DFT results

H-terminated Si(001)-(2×1) except at the reaction site, reaction Si3H8(g) → SiH(SiH3)2* + H* (dissociative adsorption; SiH(SiH3)2 goes to the Ge atom and H to the Si atom) at the two atoms of one dimer (bare Si and bare Ge), 2.36 nm² supercell
functional: RPBE//r2SCAN+rVV10
remark: not checked against measurements
adsorption energy before reaction (negative if bound): 0.14 eV
energy of the product relative to the separated reactants: -1.32 eV

monoclinic ZrO2 of space group P21/c doped with Y (6.25% of cation sites) and Ga (6.25% of cation sites), compensated by vacancies on 3.12% of O sites, zero stress, one Zr28Y2Ga2O62 special quasirandom structure (SQS)
functional: r2SCAN+rVV10
one third of the trace of the static dielectric tensor at fixed strain: 19.3
lowest principal static κ at fixed strain: 16.7
intermediate principal static dielectric constant (strain-clamped): 19.8
largest principal static relative permittivity ε^S: 21.4

Br-atom loss on electron ionization of gaseous AuBr2 (products: AuBr⁺ + Br + 2 e⁻)
functional: ωB97M-V//ωB97X-D3(BJ)
remark: not checked against measurements
thermochemical threshold at 0 K: 11.60 eV

wurtzite cadmium selenide (P63mc, No. 186), Li replacing Cd (LiCd)
functional: HSE06
remark: a further charge may be stable; not checked against measurements
maximum stable charge state: 1 e
minimum stable charge q_min: -1 e